DFT results

A Ba substitutional on La (13-fold site) in CoLa₆Te₂ in P31m, trigonal (1/18 substitution) was studied in HISS, where its N(E) within ~0.4 eV of EF equals 0.807 states/eV per atom.

Within PBEsol, ZnCoRhTa in F4̄3m, cubic is found to have a cell volume per atom of 13.5 Å^3/atom.

Within r2SCAN, Mo₂TaC in P6₃/mmc, hexagonal is found to have a ΔHf of -0.05 eV atom⁻¹.

The (001) face of SnIrY in Pnma, orthorhombic (film 11.9 angstroms in thickness) was studied in r2SCAN, where its N(E) within ~0.2 eV of EF equals 0.628 states/eV per atom.

Within TM, a neutral La-site vacancy (next to 1 Ge, 2 P and 3 Te) in La₄GePTe₂ in P2/m, monoclinic (supercell size: 32 atoms, reference: pure elements) (remark: doubtful: it includes the strain energy of another functional's geometry) is found to have an E_f of 4.25 eV.

Within vdW-DF2, a neutral Al-site vacancy (next to 1 As and 3 Sb) in Al₂In₂AsSb₃ in P3m1, trigonal (supercell of 32 atoms) (remark: doubtful: the moment doesn't fit the electron count, so bands are partly filled on this k-mesh) is found to have a cell spin magnetic moment of 0.527 Bohr magnetons and a maximum site-projected spin moment of 0.041 Bohr magnetons.

Within r2SCAN, an O substitutional on N (next to 6 Mo) in CrMo₂NbN₄ in P3m1, trigonal (1/16 substitution) is found to have a cell length a of 2.822 Å, a c lattice constant of 11.28 Å, an avg. dopant–NN distance (6 neighbors) of 2.225 Å and a relative variation of the volume per atom of 0.354 %.

A Sc substitutional on Sr (13-fold site) in Mg₂Sr₅Ba₅ in C2/m, monoclinic (1/15 substitution) was studied in r2SCAN, where its cell length a equals 18.38 Å, its b lattice parameter equals 6.229 Å, its c lattice constant equals 12.46 Å, its avg. dopant–NN distance (13 neighbors) equals 4.082 Å and its relative variation of the volume per atom equals -2.604 %.

Neutral O at an interstitial site in ZnSr₄ in I4/mmm, tetragonal (supercell of 25 atoms) was studied in PBEsol, where its N(E) within ~0.4 eV of EF equals 1.016 states/eV per atom.

Within HLE16, a neutral Al-site vacancy (site 2 of 5) in Al₅GaP₂As₄ in P3m1, trigonal (supercell of 48 atoms) (remark: doubtful: the moment doesn't fit the electron count, so bands are partly filled on this k-mesh) is found to have a cell spin magnetic moment of 1.224 Bohr magnetons and a maximum site-projected spin moment of 0.392 Bohr magnetons.

RuTaBa₂O₆ in Fm3̄m, cubic was studied in LDA, where its N(E) within ~0.4 eV of EF equals 0.433 states/eV per atom, its spin polarization near the Fermi level equals -8.24 % and its maximum site-projected spin moment equals 0.172 Bohr magnetons.

Within r²SCAN+SOC, a Cd substitutional on Ir in IrBa₂O₄ in I4/mmm, tetragonal (1/5 substitution) is found to have a N(E) within ~0.4 eV of EF of 0.416 states/eV per atom.

Within HSE06, Sn₃GeSi₂ in P3m1, trigonal is found to have a computed energy gap between occupied and unoccupied states of 0.163 eV.

Within PBEsol, RuAsTe in P2₁/c, monoclinic is found to have a computed minimum direct band gap of 1.211 eV.

Hf3ZrTi2N6 in P4/mmm was studied in rMS-RPBEl, where its N(E) within ~0.4 eV of EF equals 0.381 states/eV per atom.

The (100) face of Ni₂CoMo₃Si₃ in Imm2, orthorhombic (film 7.4 angstroms in thickness) was studied in HSE06, where its computed Eg equals 0.00 eV.